DFT results

Task: estimate the DFT (PBEsol) result for a substitutional Ga impurity at the Si site (Ga$_\text{Si}$) (site 3 of 4) in HfSi$_{4}$Ti in Amm2 (5% Ga doping).
Answer: N(E) within ~0.4 eV of E$_{F}$ 0.251 states/eV per atom

Task: estimate the MACE-MPA-0 (machine-learned potential) result for GeMn$_{3}$Pd$_{3}$Si$_{2}$ in P$\bar{6}$.
Answer: ΔE$_{f}$ -0.4 eV/atom

Q: What does DFT (LDA) give for a (100)-oriented surface of As$_{4}$In$_{5}$P in I$\bar{4}$m2 (6.4 Å thick)?
A: The IP is 5.1 eV.

Q: What does DFT (LDA) give for the (11-20) surface of CdHgSSe in P3m1 (6.3 Å film)?
A: The specific surface energy is 0.4 J/m^2.